First-principles data

The (11-20) surface of Ta4C2SbAs [P-6m2] (5.0 Å film) was studied in r2SCAN+SOC, where its work function equals 4.33 eV. tetragonal Ca$_2$Mg$_3$Y (1 1 0) [#123] (10.8 Å film) was studied in r2SCAN+D3(BJ), where its work function equals 3.31 eV. tetragonal Ir$_2$CuZn (1 1 0) [#99] (3.8 Å film) was studied in r2SCAN, where its work function equals 4.93 eV. Within SOGGA, orthorhombic Cu$_2$InSn (0 0 1) [#59] (14.2 Å film) is found to have a work function of 3.90 eV. monoclinic PtNiSb$_4$ (1 1 0) [#10] (12.6 Å film) was studied in rVV10, where its work function equals 4.77 eV. Within r2SCAN, monoclinic FePd$_2$Ni$_6$ (0 1 0) [#12] (3.6 Å film) is found to have a work function of 4.80 eV. Within HSE06, cubic YScAuAg (1 1 0) [#216] (9.8 Å film) is found to have a work function of 3.50 eV. Within PBEsol, tetragonal Rh$_4$NiIn$_5$ (1 1 0) [#123] (4.4 Å film) is found to have a work function of 4.56 eV. Within PBEsol, orthorhombic Nb$_6$Mo$_5$Ge (0 0 1) [#71] (6.8 Å film) is found to have a work function of 4.87 eV. A (100)-oriented slab of ZrIn$_3$ (about 11 Å thick, with Pb for the outermost In) was studied in HSE06, where its work function equals 3.83 eV. Within PBEsol, cubic TmSb (0 0 1) [#225] (12.2 Å film) is found to have a work function of 4.49 eV. The (010) surface of La4AuBr5 [C2/m] (4.1 Å film) was studied in vdW-DF2 (remark: doubtful), where its work function equals 2.67 eV. tetragonal Ag$_4$Sn (1 0 1) [#87] (7.1 Å film) was studied in r2SCAN+D3(BJ)+SOC, where its work function equals 4.36 eV. A (010)-oriented slab of Nb$_3$Ru (about 9 Å thick ({110} on the underlying cubic axes), with V for the outermost Nb) was studied in PBEsol, where its work function equals 4.40 eV. Within HSE06, a (11-20) film of InGa4Bi (about 7 Å thick, with Zn for the outermost Ga) (remark: doubtful) is found to have a work function of 4.08 eV. Within HSE03, orthorhombic Mn$_3$B$_4$ (1 0 0) [#71] (7.3 Å film) (remark: doubtful) is found to have a work function of 4.31 eV. Within WC, the (110) surface of TiVZn4 [P4/mmm] (7.7 Å film) (remark: doubtful) is found to have a work function of 3.44 eV. Within r2SCAN+SOC, orthorhombic La$_2$Au (0 0 1) [#62] (9.4 Å film) is found to have a work function of 2.51 eV. Within PBEsol, a (11$\bar{2}$0)-oriented slab of AlB$_2$ (about 8 Å thick, with Cd for the outermost Al) is found to have a work function of 4.41 eV. Within SG4, the (100) surface of AgCu3 [P4/nmm] (8.2 Å film) is found to have a work function of 4.31 eV. A (100)-oriented slab of MgY$_2$S$_3$ (about 8 Å thick ({110} on the underlying cubic axes), with La for the outermost Y) was studied in PBEsol, where its work function equals 2.33 eV. rhombohedral Co$_2$ZnSn$_4$ (10$\bar{1}$1) [#166] (3.6 Å film) was studied in PBEsol, where its work function equals 4.34 eV. Within EV93, the (0001) surface of NbNi3 [R-3m] (6.4 Å film) is found to have a work function of 4.23 eV. cubic MgTaRuIr (1 1 0) [#216] (6.6 Å film) was studied in HSE06 (remark: doubtful), where its work function equals 4.39 eV.